Computed values

formula & space group & case & method & result & measured \\
\hline
Ti2Co & I4/mmm & at 4 GPa & HSE & theoretical E$_{gap}$ 0.00 eV & Ti2Co (Fd-3m) at ambient pressure: band gap = 0 eV (a metal, no gap) \\
PdNiCuIn & No. 119 & - & MACE-MPA-0 (machine-learned potential) & modulus of rigidity (Hill average) 41.74 GPa; aggregate Young's modulus Y (VRH) 113.4 GPa; elastic constant C$_{11}$ 168.6 GPa; elastic constant C$_{12}$ 101.6 GPa; elastic constant C$_{13}$ 126.2 GPa; elastic constant C$_{33}$ 158.0 GPa & - \\
Ag$_2$SbAlTe$_4$ & No. 82 & - & HSE & frequency of the lowest Γ-point optical mode (negative values denote imaginary frequencies) 24.36 cm^-1 & - \\
AgTl$_3$As$_2$Se$_2$ & No. 115 & - & PET-OMAD-S (machine-learned potential) & frequency of the lowest Γ-point optical mode (negative values denote imaginary frequencies) 26.79 cm^-1; average lattice thermal conductivity at 300 K 3.446 W/(m·K); κ$_L$ perpendicular to c at 300 K 3.895 W/(m·K); lattice thermal conductivity κ$_L$ along c at 300 K 2.547 W/(m·K); average lattice thermal conductivity of the isotopically pure crystal at 300 K 3.459 W/(m·K) & - \\